Relaxed structures from a DFT study of Sc on Se's site in free-standing monolayer 2H-WSe2

They can include metastable forms and reference structures, such as a clean host or a free molecule. Learned potentials proposed many of the starting structures, and made any amorphous part.

A slab (ScSe71W36, charge -1), relaxed in r2SCAN+rVV10:
108
Lattice="19.7951 0 0 -9.8975 17.143 0 0 0 19" pbc="T T F"
Se 0.001 1.904 7.636
Se 3.341 1.883 7.735
Se 16.46 1.884 7.739
Se -1.652 4.805 7.737
Se 1.65 4.805 7.737
Se -8.211 16.167 7.739
Se 8.21 16.165 7.736
Se 6.605 1.908 7.839
Se 13.191 1.908 7.838
Se 4.953 4.763 7.829
Se 14.843 4.764 7.83
Se -3.306 7.622 7.839
Se 0 7.647 7.812
Se 3.306 7.622 7.838
Se -1.653 10.484 7.847
Se 1.652 10.484 7.846
Se -6.598 13.326 7.84
Se -3.293 13.326 7.848
Se 3.293 13.326 7.846
Se 6.599 13.325 7.838
Se 9.899 13.329 7.829
Se -4.924 16.176 7.813
Se -1.641 16.188 7.847
Se 1.641 16.188 7.846
Se 4.925 16.176 7.812
Se 9.898 1.906 7.859
Se 8.25 4.762 7.862
Se 11.546 4.762 7.862
Se 6.6 7.62 7.861
Se 9.898 7.618 7.87
Se 13.195 7.62 7.862
Se -4.951 10.475 7.86
Se 4.951 10.474 7.859
Se 8.248 10.474 7.861
Se 11.548 10.474 7.862
Se 0 13.333 7.853
W -0.002 0.037 9.329
W -1.613 2.84 9.331
W 1.621 2.835 9.327
W 3.292 0.006 9.422
W 16.505 0.003 9.422
W -0.002 5.704 9.422
W 6.598 -0.001 9.498
W 13.198 -0.001 9.496
W 4.921 2.849 9.473
W 14.874 2.849 9.472
W 8.242 2.854 9.521
W 11.555 2.854 9.52
W -3.279 5.693 9.473
W 3.279 5.692 9.472
W 6.591 5.709 9.516
W 9.898 5.711 9.531
W 13.205 5.709 9.517
W -4.943 8.566 9.521
W -1.648 8.57 9.497
W 1.649 8.57 9.496
W 4.943 8.566 9.52
W 8.246 8.572 9.53
W 11.549 8.572 9.531
W -6.599 11.435 9.521
W -3.298 11.429 9.519
W 0 11.426 9.515
W 3.298 11.429 9.518
W 6.599 11.435 9.52
W 9.898 11.438 9.517
W -8.255 14.314 9.473
W -4.949 14.287 9.498
W -1.65 14.286 9.515
W 1.651 14.286 9.514
W 4.949 14.287 9.496
W 8.256 14.313 9.472
W 0 17.141 9.518
Se 3.186 1.896 11.094
Se 16.613 1.896 11.092
Se -1.584 4.666 11.095
Se 1.585 4.665 11.091
Se 0 7.58 11.132
Se -4.982 16.21 11.133
Se 4.983 16.209 11.131
Se -8.299 16.297 11.093
Se 8.298 16.293 11.093
Se 6.56 1.903 11.161
Se 9.899 1.902 11.183
Se 13.237 1.903 11.16
Se 4.915 4.742 11.15
Se 14.88 4.741 11.15
Se 8.237 4.756 11.187
Se 11.559 4.755 11.187
Se -3.278 7.585 11.161
Se 3.279 7.584 11.16
Se 6.588 7.611 11.186
Se 9.897 7.618 11.195
Se 13.207 7.612 11.187
Se -4.947 10.477 11.184
Se -1.647 10.465 11.177
Se 1.648 10.465 11.176
Se 4.947 10.476 11.183
Se 8.249 10.488 11.187
Se 11.546 10.488 11.187
Se -3.307 13.34 11.177
Se 0.001 13.333 11.179
Se 3.308 13.34 11.176
Se -6.617 13.368 11.162
Se 6.617 13.368 11.16
Se 9.897 13.372 11.151
Se -1.659 16.194 11.177
Se 1.66 16.193 11.176
Sc 0.009 1.905 11.364

A slab (ScSe71W36, charge -1), relaxed in HSE06:
108
Lattice="19.7233 0 0 -9.8616 17.0809 0 0 0 19" pbc="T T F"
Se 0 1.898 7.65
Se 3.331 1.875 7.737
Se 16.395 1.876 7.738
Se -1.646 4.792 7.738
Se 1.645 4.793 7.737
Se -8.178 16.106 7.737
Se 8.177 16.106 7.737
Se 6.582 1.901 7.834
Se 13.143 1.901 7.834
Se 4.935 4.747 7.826
Se 14.789 4.747 7.826
Se -3.293 7.595 7.834
Se 0 7.62 7.81
Se 3.294 7.595 7.834
Se -1.646 10.446 7.841
Se 1.646 10.446 7.841
Se -6.574 13.278 7.834
Se -3.281 13.279 7.841
Se 0 13.285 7.847
Se 3.282 13.279 7.841
Se 6.574 13.277 7.834
Se 9.862 13.28 7.826
Se -4.906 16.117 7.81
Se -1.635 16.13 7.841
Se 1.636 16.13 7.841
Se 4.906 16.118 7.81
Se 9.862 1.9 7.853
Se 8.22 4.745 7.854
Se 11.504 4.745 7.854
Se 6.576 7.593 7.854
Se 9.862 7.591 7.861
Se 13.148 7.593 7.854
Se -4.932 10.437 7.853
Se 4.933 10.437 7.852
Se 8.218 10.436 7.854
Se 11.506 10.436 7.854
W 0 0.025 9.326
W -1.62 2.835 9.328
W 1.624 2.833 9.326
W 3.283 0.003 9.419
W 16.441 0.002 9.42
W -0.001 5.688 9.42
W 6.575 -0.001 9.49
W 9.862 -0.001 9.509
W 13.149 -0.001 9.49
W 4.908 2.841 9.467
W 8.213 2.845 9.51
W 11.511 2.845 9.511
W 14.816 2.841 9.468
W -3.27 5.676 9.468
W 3.27 5.676 9.467
W 6.568 5.69 9.507
W 9.862 5.692 9.519
W 13.155 5.69 9.507
W -4.926 8.537 9.511
W -1.643 8.541 9.49
W 1.643 8.541 9.489
W 4.927 8.537 9.51
W 8.217 8.541 9.518
W 11.507 8.541 9.519
W -6.575 11.393 9.51
W -3.286 11.388 9.509
W 0 11.386 9.506
W 3.286 11.388 9.509
W 6.576 11.393 9.51
W 9.862 11.394 9.507
W -4.93 14.234 9.49
W -1.644 14.234 9.506
W 1.645 14.234 9.506
W 4.93 14.234 9.49
W -8.224 14.258 9.467
W 8.225 14.257 9.467
Se 3.182 1.889 11.086
Se 6.54 1.897 11.149
Se 13.184 1.897 11.15
Se 16.543 1.889 11.086
Se -1.583 4.657 11.087
Se 1.583 4.657 11.085
Se 4.901 4.728 11.14
Se 14.822 4.727 11.141
Se -3.269 7.561 11.15
Se 0 7.557 11.123
Se 3.269 7.561 11.149
Se -6.591 13.316 11.149
Se 6.592 13.316 11.149
Se 9.862 13.319 11.14
Se -4.961 16.149 11.123
Se 4.961 16.149 11.123
Se -8.263 16.229 11.086
Se 8.264 16.228 11.086
Se 9.862 1.896 11.17
Se 8.208 4.74 11.173
Se 11.515 4.74 11.173
Se 6.566 7.585 11.173
Se 9.862 7.591 11.179
Se 13.158 7.585 11.173
Se -4.929 10.439 11.17
Se -1.642 10.429 11.164
Se 1.642 10.429 11.164
Se 4.93 10.439 11.17
Se 8.219 10.449 11.173
Se 11.505 10.449 11.173
Se -3.294 13.291 11.164
Se 0 13.285 11.166
Se 3.295 13.291 11.164
Se -1.652 16.135 11.164
Se 1.653 16.135 11.164
Sc 0.005 1.897 11.35

A slab (ScSe71W36, charge -2, net moment 1 μB), relaxed in r2SCAN+rVV10:
108
Lattice="19.7951 0 0 -9.8975 17.143 0 0 0 19" pbc="T T F"
Se 0.001 1.906 7.639
Se 3.343 1.884 7.74
Se 16.459 1.887 7.744
Se -1.653 4.805 7.746
Se 1.65 4.808 7.746
Se 0 7.649 7.83
Se 9.899 13.328 7.845
Se -8.208 16.165 7.751
Se -4.923 16.174 7.832
Se 4.924 16.174 7.831
Se 8.208 16.165 7.75
Se 6.607 1.908 7.859
Se 9.899 1.908 7.882
Se 13.191 1.908 7.858
Se 4.954 4.762 7.85
Se 8.251 4.763 7.886
Se 11.545 4.763 7.887
Se 14.842 4.763 7.854
Se -3.308 7.622 7.858
Se 3.308 7.622 7.856
Se 6.602 7.62 7.884
Se 9.898 7.619 7.897
Se 13.194 7.621 7.885
Se -4.951 10.472 7.885
Se -1.654 10.484 7.871
Se 1.653 10.484 7.87
Se 4.951 10.473 7.883
Se 8.249 10.474 7.887
Se 11.547 10.474 7.888
Se -6.597 13.324 7.86
Se -3.294 13.327 7.869
Se 0 13.332 7.878
Se 3.294 13.327 7.867
Se 6.598 13.324 7.857
Se -1.639 16.188 7.87
Se 1.639 16.188 7.87
W 0 0.043 9.333
W -1.613 2.838 9.336
W 1.622 2.835 9.329
W 3.291 0.015 9.433
W 16.504 0.014 9.432
W -0.004 5.703 9.432
W 6.596 -0.001 9.515
W 9.897 0.003 9.539
W 13.2 -0.001 9.514
W 4.915 2.842 9.487
W 14.881 2.841 9.487
W 8.243 2.853 9.541
W 11.555 2.853 9.541
W -3.27 5.692 9.488
W 3.274 5.691 9.486
W 6.591 5.712 9.536
W 13.203 5.713 9.538
W -4.944 8.562 9.542
W -1.65 8.565 9.515
W 1.651 8.565 9.514
W 4.944 8.562 9.54
W -6.598 11.436 9.542
W -3.3 11.433 9.54
W 0.001 11.424 9.535
W 3.299 11.433 9.538
W 6.599 11.437 9.54
W 9.897 11.446 9.537
W -8.258 14.312 9.488
W -4.949 14.285 9.516
W -1.653 14.285 9.536
W 1.654 14.285 9.535
W 4.95 14.285 9.514
W 8.259 14.31 9.486
W 9.898 5.711 9.554
W 8.245 8.571 9.553
W 11.551 8.571 9.554
Se 3.177 1.899 11.107
Se 16.621 1.898 11.106
Se -1.58 4.659 11.105
Se 1.58 4.659 11.099
Se 0.001 7.574 11.144
Se -4.987 16.212 11.145
Se 4.988 16.211 11.143
Se -8.301 16.302 11.1
Se 8.301 16.3 11.098
Se 6.556 1.904 11.176
Se 9.899 1.904 11.203
Se 13.241 1.903 11.176
Se 4.911 4.738 11.161
Se 14.884 4.737 11.161
Se 8.235 4.756 11.205
Se 11.56 4.755 11.206
Se -3.278 7.581 11.178
Se 3.279 7.58 11.176
Se 6.587 7.611 11.207
Se 9.898 7.619 11.215
Se 13.208 7.611 11.209
Se -4.947 10.474 11.202
Se -1.648 10.462 11.192
Se 1.649 10.462 11.192
Se 4.947 10.475 11.199
Se 8.25 10.491 11.204
Se 11.545 10.491 11.205
Se -3.31 13.342 11.196
Se 0.001 13.332 11.195
Se 3.31 13.342 11.195
Se -6.619 13.371 11.177
Se 6.62 13.37 11.175
Se 9.898 13.377 11.168
Se -1.66 16.195 11.194
Se 1.661 16.195 11.193
Sc 0.018 1.907 11.361

A slab (ScSe71W36, charge +2, net moment 1 μB), relaxed in HSE06:
108
Lattice="19.7233 0 0 -9.8616 17.0809 0 0 0 19" pbc="T T F"
Se 0.001 1.897 7.507
Se 1.658 4.771 7.633
Se 8.201 16.106 7.632
Se 3.296 1.904 7.67
Se 6.568 1.914 7.736
Se 9.858 1.908 7.745
Se 13.146 1.91 7.726
Se 16.439 1.924 7.661
Se -1.665 4.729 7.66
Se 11.5 4.75 7.744
Se 4.939 4.752 7.726
Se 8.218 4.75 7.746
Se 14.782 4.75 7.726
Se -3.299 7.587 7.725
Se -0.009 7.604 7.708
Se 3.293 7.593 7.727
Se 6.576 7.595 7.743
Se 9.859 7.592 7.749
Se 13.141 7.592 7.743
Se -4.941 10.436 7.742
Se -1.656 10.444 7.728
Se 1.64 10.444 7.725
Se 4.93 10.438 7.739
Se 8.215 10.434 7.742
Se 11.5 10.434 7.745
Se -6.591 13.282 7.734
Se -3.301 13.289 7.736
Se -0.01 13.291 7.733
Se 3.28 13.286 7.726
Se 6.576 13.279 7.727
Se 9.859 13.274 7.725
Se -8.217 16.12 7.668
Se -4.935 16.135 7.722
Se -1.654 16.142 7.737
Se 1.632 16.14 7.73
Se 4.915 16.133 7.709
W -0.043 0.074 9.229
W 1.554 2.847 9.231
W 3.256 0.017 9.348
W 16.476 0.02 9.323
W -1.545 2.79 9.258
W 0.002 5.649 9.322
W 6.553 0.013 9.396
W 9.855 0.007 9.401
W 13.15 0.011 9.383
W 14.818 2.847 9.375
W 4.905 2.863 9.382
W 8.209 2.853 9.408
W 11.512 2.852 9.405
W -3.274 5.671 9.374
W 3.266 5.67 9.373
W 6.568 5.698 9.405
W 9.86 5.695 9.413
W 13.149 5.693 9.403
W -1.653 8.534 9.381
W 1.64 8.536 9.38
W 4.926 8.537 9.402
W 8.215 8.542 9.411
W 11.502 8.541 9.412
W 14.792 8.532 9.403
W -3.296 11.389 9.399
W -0.007 11.386 9.391
W 3.282 11.39 9.394
W 6.575 11.393 9.402
W 9.855 11.39 9.404
W 13.139 11.391 9.406
W -4.953 14.246 9.394
W -1.656 14.241 9.397
W 1.641 14.241 9.392
W 4.933 14.24 9.381
W 11.479 14.246 9.38
W 8.229 14.264 9.373
Se 3.195 1.906 11.023
Se 16.546 1.894 10.986
Se -1.586 4.653 10.985
Se 1.575 4.67 11.001
Se 14.811 4.734 11.048
Se -3.274 7.566 11.05
Se -0.006 7.55 11.014
Se 3.266 7.571 11.045
Se 6.582 13.313 11.045
Se -8.27 16.204 11.021
Se -4.968 16.153 11.042
Se 4.964 16.158 11.015
Se 8.25 16.228 11.001
Se 6.547 1.908 11.057
Se 9.862 1.901 11.066
Se 13.178 1.9 11.051
Se 8.211 4.748 11.073
Se 11.51 4.744 11.072
Se 4.91 4.75 11.053
Se 6.565 7.595 11.071
Se 9.859 7.593 11.077
Se 13.152 7.588 11.071
Se -4.934 10.436 11.064
Se -1.647 10.43 11.052
Se 1.635 10.431 11.051
Se 4.923 10.443 11.06
Se 8.211 10.444 11.071
Se 11.499 10.443 11.072
Se -6.597 13.303 11.055
Se -3.303 13.293 11.058
Se -0.005 13.288 11.053
Se 3.289 13.295 11.051
Se 9.847 13.299 11.051
Se -1.659 16.14 11.059
Se 1.649 16.139 11.054
Sc 0.514 1.593 11.493

A slab (ScSe71W36, charge +1, net moment 2 μB), relaxed in HSE06:
108
Lattice="19.7233 0 0 -9.8616 17.0809 0 0 0 19" pbc="T T F"
Se -0.002 1.896 7.55
Se 3.308 1.896 7.695
Se 16.411 1.895 7.695
Se -1.657 4.763 7.695
Se 1.653 4.762 7.696
Se -8.207 16.109 7.694
Se 8.204 16.109 7.694
Se 6.574 1.906 7.787
Se 9.86 1.902 7.803
Se 13.145 1.906 7.787
Se 4.938 4.747 7.781
Se 8.219 4.746 7.806
Se 11.501 4.746 7.806
Se 14.782 4.747 7.781
Se -3.298 7.586 7.787
Se -0.002 7.607 7.763
Se 3.295 7.586 7.787
Se 6.577 7.59 7.806
Se 9.86 7.589 7.813
Se 13.143 7.59 7.806
Se -4.938 10.433 7.803
Se -1.65 10.438 7.79
Se 1.646 10.438 7.79
Se 4.935 10.433 7.803
Se 8.218 10.432 7.806
Se 11.502 10.432 7.806
Se -6.584 13.276 7.786
Se -3.289 13.278 7.79
Se -0.002 13.283 7.793
Se 3.285 13.278 7.79
Se 6.58 13.277 7.787
Se 9.86 13.273 7.781
Se -4.917 16.121 7.762
Se -1.641 16.132 7.79
Se 1.638 16.132 7.79
Se 4.914 16.121 7.762
W -0.002 0.076 9.274
W -1.577 2.805 9.275
W 1.573 2.805 9.276
W 3.261 0.012 9.374
W 6.565 0.003 9.44
W 13.155 0.003 9.441
W 16.459 0.012 9.374
W 4.899 2.845 9.427
W 14.821 2.845 9.427
W -0.002 5.663 9.374
W 3.271 5.664 9.427
W 16.449 5.665 9.427
W -1.646 8.529 9.441
W 1.642 8.529 9.441
W -4.941 14.236 9.44
W 4.937 14.236 9.441
W 8.232 14.258 9.426
W 11.488 14.258 9.426
W 9.86 0 9.457
W 8.209 2.846 9.463
W 11.511 2.846 9.463
W 6.568 5.689 9.463
W 9.86 5.691 9.473
W 13.152 5.689 9.463
W 4.926 8.531 9.463
W 8.216 8.539 9.473
W 11.504 8.539 9.473
W 14.793 8.531 9.463
W -3.291 11.384 9.457
W -0.002 11.381 9.452
W 3.287 11.384 9.457
W 6.577 11.391 9.463
W 9.86 11.391 9.463
W 13.142 11.391 9.463
W -1.649 14.234 9.452
W 1.645 14.234 9.452
Se 3.169 1.886 11.041
Se 16.551 1.886 11.041
Se -1.579 4.646 11.041
Se 1.575 4.646 11.041
Se -8.27 16.236 11.041
Se 8.266 16.236 11.041
Se 6.537 1.897 11.104
Se 9.86 1.895 11.122
Se 13.182 1.897 11.104
Se 4.905 4.728 11.103
Se 8.209 4.738 11.13
Se 11.511 4.738 11.13
Se 14.815 4.728 11.103
Se -0.002 7.547 11.076
Se -3.272 7.558 11.104
Se 3.268 7.558 11.104
Se 6.565 7.585 11.13
Se 9.86 7.589 11.137
Se 13.154 7.585 11.13
Se -4.932 10.437 11.122
Se -1.644 10.424 11.112
Se 1.64 10.424 11.112
Se 4.928 10.437 11.122
Se 8.217 10.445 11.13
Se 11.503 10.445 11.13
Se -6.595 13.313 11.104
Se -3.299 13.29 11.111
Se -0.002 13.283 11.112
Se 3.295 13.29 11.111
Se 6.591 13.313 11.104
Se 9.86 13.311 11.102
Se -1.657 16.134 11.111
Se 1.653 16.134 11.111
Se -4.969 16.151 11.075
Se 4.966 16.151 11.076
Sc -0.006 1.889 11.45

A slab (ScSe71W36, charge +1), relaxed in HSE06:
108
Lattice="19.7233 0 0 -9.8616 17.0809 0 0 0 19" pbc="T T F"
Se 0.02 1.904 7.56
Se 3.364 1.86 7.66
Se 16.417 1.901 7.692
Se 1.654 4.821 7.66
Se 4.96 4.757 7.745
Se 4.901 16.109 7.739
Se 8.215 16.104 7.691
Se 6.592 1.899 7.772
Se 9.868 1.896 7.786
Se 13.144 1.9 7.771
Se -1.642 4.703 7.75
Se 8.24 4.748 7.787
Se 11.518 4.748 7.8
Se 14.802 4.747 7.797
Se -3.29 7.563 7.813
Se -0.013 7.595 7.776
Se 3.301 7.597 7.773
Se 6.593 7.6 7.787
Se 9.88 7.596 7.809
Se 13.158 7.589 7.821
Se -4.939 10.428 7.828
Se -1.659 10.425 7.808
Se 1.636 10.429 7.786
Se 4.937 10.436 7.786
Se 8.232 10.439 7.801
Se 11.513 10.438 7.821
Se -6.595 13.288 7.814
Se -3.301 13.27 7.808
Se -0.016 13.27 7.792
Se 3.274 13.267 7.773
Se 6.579 13.27 7.771
Se 9.874 13.283 7.797
Se -8.248 16.145 7.75
Se -4.93 16.109 7.775
Se -1.65 16.121 7.786
Se 1.626 16.121 7.772
W 1.672 2.857 9.214
W 19.618 0.121 9.314
W 18.139 2.687 9.314
W 3.27 0.029 9.385
W 6.563 0.001 9.438
W 16.445 0 9.359
W 8.224 2.847 9.445
W 14.817 2.826 9.424
W 4.92 2.863 9.399
W 0.022 5.655 9.385
W 3.3 5.666 9.4
W 6.585 5.694 9.439
W 1.643 8.522 9.439
W 4.939 8.536 9.446
W 3.285 11.377 9.444
W 1.638 14.225 9.44
W 4.927 14.224 9.42
W 8.217 14.257 9.424
W -0.005 17.075 9.444
W 3.282 17.074 9.42
W 11.515 2.841 9.45
W -3.26 5.644 9.455
W 9.873 5.692 9.463
W 13.161 5.681 9.471
W -4.921 8.521 9.487
W -1.644 8.516 9.463
W 8.227 8.542 9.463
W 11.513 8.539 9.483
W -6.581 11.396 9.487
W -3.292 11.379 9.478
W -0.004 11.373 9.457
W 6.579 11.389 9.451
W 9.862 11.395 9.471
W -4.947 14.237 9.463
W -1.653 14.229 9.457
W -8.242 14.273 9.456
Se 16.511 1.844 11.047
Se 3.22 1.911 11.039
Se 1.624 4.665 11.039
Se 8.213 16.215 11.047
Se 6.551 1.908 11.084
Se 9.864 1.891 11.108
Se 13.173 1.879 11.093
Se -1.553 4.58 11.058
Se 4.932 4.74 11.079
Se 8.219 4.74 11.111
Se 11.513 4.729 11.125
Se 14.818 4.704 11.113
Se -3.263 7.54 11.131
Se 0.01 7.537 11.087
Se 3.289 7.557 11.085
Se 6.576 7.586 11.112
Se 9.863 7.586 11.133
Se 13.157 7.574 11.143
Se -4.931 10.432 11.144
Se -1.638 10.419 11.128
Se 1.646 10.417 11.109
Se 4.931 10.435 11.108
Se 8.213 10.444 11.125
Se 11.499 10.444 11.144
Se -6.601 13.322 11.131
Se -3.296 13.291 11.128
Se 0 13.28 11.112
Se 3.29 13.283 11.096
Se 6.575 13.307 11.093
Se 9.845 13.318 11.114
Se -1.656 16.137 11.108
Se 1.648 16.127 11.096
Se 4.949 16.137 11.056
Se -4.968 16.159 11.087
Se -8.311 16.284 11.06
Sc 0.455 2.133 11.44

A slab (ScSe71W36, net moment 1 μB), relaxed in HSE06:
108
Lattice="19.7233 0 0 -9.8616 17.0809 0 0 0 19" pbc="T T F"
Se 0.004 1.898 7.604
Se 3.332 1.877 7.7
Se 16.421 1.893 7.739
Se -1.647 4.74 7.749
Se 1.648 4.814 7.689
Se -8.212 16.122 7.735
Se 8.175 16.1 7.71
Se 6.58 1.906 7.801
Se 9.865 1.902 7.822
Se 13.15 1.904 7.814
Se 8.228 4.748 7.819
Se 11.512 4.746 7.831
Se 14.796 4.743 7.819
Se 4.943 4.753 7.783
Se -3.294 7.58 7.821
Se -0.01 7.615 7.785
Se 3.295 7.602 7.796
Se 6.582 7.598 7.816
Se 9.869 7.593 7.833
Se 13.151 7.589 7.837
Se -4.939 10.433 7.835
Se -1.656 10.441 7.818
Se 1.638 10.446 7.807
Se 4.932 10.44 7.815
Se 8.221 10.438 7.824
Se 11.506 10.436 7.834
Se -6.59 13.284 7.819
Se -3.296 13.28 7.819
Se -0.01 13.286 7.816
Se 3.276 13.28 7.808
Se 6.571 13.276 7.805
Se 9.862 13.28 7.807
Se -4.925 16.121 7.79
Se -1.646 16.133 7.812
Se 1.631 16.133 7.812
Se 4.901 16.12 7.783
W 19.667 0.055 9.309
W -1.569 2.771 9.345
W 1.627 2.864 9.267
W 3.267 0.019 9.399
W 4.905 2.855 9.431
W 0.014 5.679 9.398
W 3.277 5.678 9.428
W 8.22 14.255 9.446
W 6.581 17.074 9.402
W 6.562 0.005 9.461
W 9.855 0.001 9.478
W 13.146 0 9.465
W 8.213 2.849 9.477
W 11.513 2.845 9.487
W 14.821 2.837 9.46
W -3.265 5.664 9.464
W 6.573 5.694 9.469
W 9.865 5.693 9.491
W 13.159 5.687 9.493
W -4.926 8.531 9.496
W -1.646 8.534 9.47
W 1.64 8.538 9.455
W 4.929 8.539 9.472
W 8.219 8.542 9.487
W 11.508 8.54 9.498
W -3.293 11.388 9.487
W -0.006 11.385 9.475
W 3.282 11.387 9.473
W 6.573 11.391 9.479
W 9.859 11.394 9.485
W 13.142 11.395 9.493
W -4.944 14.24 9.47
W -1.654 14.237 9.477
W 1.638 14.234 9.473
W 4.925 14.233 9.459
W 11.482 14.264 9.456
Se 3.184 1.909 11.06
Se 6.537 1.907 11.115
Se 9.858 1.897 11.141
Se 13.179 1.892 11.132
Se 16.541 1.868 11.075
Se -1.563 4.64 11.072
Se 1.597 4.666 11.054
Se 4.909 4.739 11.105
Se 8.208 4.743 11.14
Se 14.823 4.722 11.135
Se -3.266 7.558 11.138
Se 0.004 7.555 11.098
Se 3.273 7.564 11.111
Se 6.566 7.588 11.137
Se -1.644 10.429 11.139
Se 1.64 10.427 11.13
Se 4.925 10.438 11.135
Se 8.213 10.446 11.146
Se -6.601 13.319 11.133
Se -3.301 13.295 11.14
Se -0.006 13.286 11.135
Se 3.288 13.288 11.131
Se 6.581 13.309 11.122
Se 9.851 13.314 11.125
Se -1.661 16.14 11.134
Se 1.645 16.133 11.134
Se 4.951 16.142 11.101
Se -8.287 16.247 11.074
Se -4.971 16.159 11.1
Se 8.241 16.217 11.07
Se 11.512 4.738 11.152
Se 9.859 7.591 11.154
Se 13.156 7.584 11.158
Se -4.933 10.439 11.152
Se 11.5 10.447 11.154
Sc 0.274 1.868 11.396

A slab (ScSe71W36, net moment 1 μB), relaxed in HSE06:
108
Lattice="19.7233 0 0 -9.8616 17.0809 0 0 0 19" pbc="T T F"
Se 0.006 1.901 7.604
Se 3.348 1.868 7.696
Se 16.404 1.886 7.723
Se -1.648 4.745 7.748
Se 1.648 4.811 7.696
Se -8.22 16.128 7.748
Se 8.194 16.11 7.724
Se 6.585 1.901 7.806
Se 9.863 1.899 7.824
Se 13.142 1.902 7.809
Se 8.228 4.748 7.825
Se 11.508 4.747 7.832
Se 14.792 4.747 7.815
Se 4.946 4.753 7.789
Se -3.295 7.579 7.826
Se -0.009 7.609 7.794
Se 3.296 7.598 7.806
Se 6.582 7.598 7.825
Se 9.868 7.595 7.839
Se 13.149 7.591 7.841
Se -4.939 10.433 7.843
Se -1.655 10.437 7.827
Se 1.639 10.439 7.817
Se 4.933 10.438 7.824
Se 8.222 10.439 7.833
Se 11.506 10.438 7.842
Se -6.588 13.284 7.826
Se -3.294 13.275 7.827
Se -0.01 13.279 7.823
Se 3.276 13.275 7.813
Se 6.575 13.277 7.809
Se 9.864 13.283 7.815
Se -4.919 16.114 7.794
Se -1.644 16.127 7.817
Se 1.63 16.127 7.812
Se 4.901 16.114 7.78
W -0.05 0.083 9.331
W 1.647 2.847 9.261
W 18.125 2.761 9.329
W 3.275 0.019 9.403
W 16.436 0 9.398
W 4.91 2.851 9.435
W 0.01 5.673 9.403
W 3.281 5.672 9.435
W 6.566 0.001 9.466
W 8.216 2.847 9.482
W 11.51 2.844 9.486
W 14.815 2.837 9.452
W -3.269 5.66 9.464
W 6.574 5.693 9.477
W 9.864 5.693 9.496
W 13.156 5.686 9.494
W -4.926 8.53 9.501
W -1.646 8.529 9.478
W 1.641 8.532 9.466
W 4.93 8.538 9.482
W 8.219 8.543 9.496
W 11.507 8.541 9.505
W -6.581 11.396 9.501
W -3.292 11.384 9.496
W -0.004 11.38 9.484
W 3.283 11.383 9.481
W 6.575 11.393 9.486
W 9.86 11.396 9.494
W -4.942 14.237 9.478
W -1.651 14.233 9.484
W 1.639 14.231 9.477
W 4.927 14.232 9.461
W -8.237 14.266 9.465
W 8.221 14.258 9.453
W -0.005 17.079 9.481
W 3.284 17.078 9.461
Se 3.19 1.903 11.059
Se 6.541 1.903 11.12
Se 9.86 1.894 11.143
Se 13.177 1.89 11.127
Se 16.527 1.867 11.071
Se -1.57 4.626 11.075
Se 1.6 4.657 11.06
Se 4.912 4.733 11.112
Se 8.21 4.741 11.146
Se 14.818 4.718 11.132
Se 0.003 7.547 11.107
Se -3.269 7.552 11.142
Se 3.276 7.559 11.12
Se 6.567 7.586 11.146
Se -1.643 10.424 11.148
Se 1.641 10.423 11.139
Se 4.927 10.438 11.144
Se -6.599 13.32 11.142
Se -3.299 13.292 11.148
Se -0.003 13.283 11.142
Se 3.29 13.287 11.135
Se 6.582 13.313 11.127
Se 9.852 13.32 11.133
Se -1.658 16.137 11.139
Se 1.647 16.132 11.135
Se 4.95 16.143 11.099
Se -4.967 16.156 11.107
Se 8.237 16.226 11.071
Se -8.283 16.255 11.075
Se 11.512 4.736 11.153
Se 9.86 7.59 11.161
Se 13.155 7.581 11.162
Se -4.933 10.437 11.159
Se 8.214 10.448 11.154
Se 11.5 10.448 11.162
Sc 0.214 2.029 11.396
